Calculations on one F atom replacing one O atom in a-InGaZnO<sub>4</sub> (at an O site originally bonded to Ga at 1.92 Å, Zn at 2.00 Å, Ga at 2.11 Å, In at 2.25 Å) with hybrid DFT (HSE06) (remark: a learned potential made the glass; not checked against measurements; one site in one model) yield a reaction energy of filling the O vacancy (negative if favourable) (from ½F2, charge 0 when empty and +1 when filled, Fermi level at the conduction band minimum) of -5.08 eV and a reaction energy of filling the O vacancy (negative if favourable) (from ½F2, charge +2 when empty and +1 when filled, Fermi level at the conduction band minimum) of -4.73 eV.